DFT results

crystal, symmetry, system, theory, remark, result
Sr₂Pd₄SnSb₃, P4̄m2, "neutral Sr self-interstitial (Srᵢ), 30-atom cell, from the pure elements", HSE, doubtful: it includes the strain energy of another functional's geometry, E_form 2.22 eV
CsKPdH2, I4mm, "(110) surface, 6.0 Å film", HSEsol, -, calculated band gap Eg 2.01 eV
PdGeSe₄, -, "neutral missing Pd atom (v_Pd) in a sheet, 36-atom cell", r²SCAN, -, vacuum work function 5.95 eV
delafossite PtCoO₂, -, "Mg atom occupying a Co lattice site (Mg_Co), 1 in 7", DFT-LDA, -, D(E) averaged from about 0.4 eV below to about 0.4 eV above EF 0.579 states/eV per atom
Zr3CoGe2, Pnma, "(100) surface, 10.6 Å film", r²SCAN, -, surface formation energy 1.74 J m-2
Ge₃Te₄, R3̄m, "Co atom occupying a Ge lattice site (Co_Ge) (site 1 of 2), 1 in 12", r2SCAN+rVV10, doubtful, substitutional energy -0.64 eV
YScAuAg, P4mm, -, r2SCAN+SOC, -, cell volume per atom 21.4 A^3/atom
Ta₃W₂, I4/mmm, "Re atom occupying a W lattice site (Re_W), 1 in 10", r2SCAN+SOC, doubtful: it includes the strain energy of another functional's geometry, substitutional energy -1.03 eV